First-principles data

Q: What does DFT (PBE) give for SnGe (P63mc)?
A: The lowest q = 0 optical phonon frequency ν_opt (minus sign if imaginary) is 38.02 cm^-1.

Q: What does MACE-MPA-0+D3(BJ) (machine-learned potential) give for LuNbO8Si2 (I-4m2)?
A: The lowest q = 0 optical phonon frequency ν_opt (minus sign if imaginary) is 125.3 cm^-1.

Q: What does PET-OMat-S (machine-learned potential) give for PbLi6Sc intermetallic (R-3m)?
A: The lowest q = 0 optical phonon frequency ν_opt (minus sign if imaginary) is 45.92 cm^-1.

Q: What does MACE-MPA-0 (machine-learned potential) give for Mn3Fe3GaSi (R3m)?
A: The lowest q = 0 optical phonon frequency ν_opt (minus sign if imaginary) is 124.4 cm^-1.

Task: estimate the DFT (PBEsol) result for AlAsBiIn (Pmm2) (constrained to the InAlAsSb lattice).
Answer: lowest q = 0 optical phonon frequency ν_opt (minus sign if imaginary) 22.60 cm^-1

Task: estimate the DFT-LDA result for α-magnesium antimonide.
Answer: lowest q = 0 optical phonon frequency ν_opt (minus sign if imaginary) 76.06 cm^-1

Q: What does MACE-MPA-0 (machine-learned potential) give for CuAlO2 (P3m1)?
A: The lowest q = 0 optical phonon frequency ν_opt (minus sign if imaginary) is 100.9 cm^-1.

Q: What does DFT-LDA give for InBAl2P4 (Pm) (on the lattice of InBAl2As4)?
A: The lowest q = 0 optical phonon frequency ν_opt (minus sign if imaginary) is 90.37 cm^-1.

Q: What does PW91 give for zinc-blende gallium nitride (-2.4% (110) biaxial strain)?
A: The lowest q = 0 optical phonon frequency ν_opt (minus sign if imaginary) is 578.0 cm^-1.

Q: What does DFT (PBE) give for ordered Si0.5Ge0.5 (Ama2) (sheared by +3% between the [001] and [010] axes)?
A: The lowest q = 0 optical phonon frequency ν_opt (minus sign if imaginary) is 67.40 cm^-1.

Q: What does DFT (PBE) give for Li2CuIn intermetallic (Fm-3m)?
A: The lowest q = 0 optical phonon frequency ν_opt (minus sign if imaginary) is 99.74 cm^-1.

Task: estimate the PET-OMat-S (machine-learned potential) result for MgCd2SSe2 (Imm2).
Answer: lowest q = 0 optical phonon frequency ν_opt (minus sign if imaginary) 44.05 cm^-1

Q: What does CHGNet 0.3.0 (machine-learned potential) give for TiO2 (P42/nmc) (on the lattice of HfO2)?
A: The lowest q = 0 optical phonon frequency ν_opt (minus sign if imaginary) is -102.9 cm^-1.

Q: What does PET-MAD-S 1.6 (machine-learned potential) give for ordered Mg0.5Zn0.5Se (R-3m)?
A: The lowest q = 0 optical phonon frequency ν_opt (minus sign if imaginary) is 64.37 cm^-1.

Task: estimate the MACE-MPA-0 (machine-learned potential) result for W2RuFe3 intermetallic (Ama2).
Answer: lowest q = 0 optical phonon frequency ν_opt (minus sign if imaginary) 71.23 cm^-1

Task: estimate the DFT (PBE) result for ordered Ba0.5Sr0.5F2 (P4/mmm) (+1% (100) biaxial strain).
Answer: lowest q = 0 optical phonon frequency ν_opt (minus sign if imaginary) 97.40 cm^-1, orientationally averaged electronic relative permittivity ε_r,∞ 2.273 and n_avg (long-wavelength limit, mean over directions) 1.508

Q: What does DFT (PBEsol) give for Cl2KPPb2 (P-6m2)?
A: The lowest q = 0 optical phonon frequency ν_opt (minus sign if imaginary) is 42.39 cm^-1.

Task: estimate the r2SCAN meta-GGA result for HfGeO4 (C2/m) (on the lattice of HfTiO4).
Answer: lowest q = 0 optical phonon frequency ν_opt (minus sign if imaginary) 64.16 cm^-1, orientationally averaged electronic relative permittivity ε_r,∞ 3.604 and n_avg (long-wavelength limit, mean over directions) 1.899

Task: estimate the DFT (PBEsol) result for Br2ITl3 (P-6m2) (uniaxial strain ∥ [0001]: -0.5%).
Answer: lowest q = 0 optical phonon frequency ν_opt (minus sign if imaginary) 29.21 cm^-1, orientationally averaged electronic relative permittivity ε_r,∞ 5.629 and n_avg (long-wavelength limit, mean over directions) 2.373

Q: What does PET-OMAD-S (machine-learned potential) give for B20 CoSi (P213) (+1% biaxial strain in the (001) plane, other dimensions held)?
A: The lowest q = 0 optical phonon frequency ν_opt (minus sign if imaginary) is 173.1 cm^-1.

Q: What does CHGNet 0.3.0 (machine-learned potential) give for lanthanum titanium iron oxide (La2TiFeO6) (P4/mmm)?
A: The lowest q = 0 optical phonon frequency ν_opt (minus sign if imaginary) is -107.8 cm^-1.

Q: What does DFT (PBEsol) give for cadmium indium selenide (P-42m)?
A: The lowest q = 0 optical phonon frequency ν_opt (minus sign if imaginary) is 50.66 cm^-1.

Task: estimate the PET-OMat-S (machine-learned potential) result for Ni4GaAl3 (P4/mmm).
Answer: lowest q = 0 optical phonon frequency ν_opt (minus sign if imaginary) 113.1 cm^-1

Task: estimate the DFT (PBEsol) result for silver lithium chloride (AgLiCl2) (R-3m) (under uniaxial strain of +1% in the [0001] direction, other dimensions fixed).
Answer: lowest q = 0 optical phonon frequency ν_opt (minus sign if imaginary) 80.42 cm^-1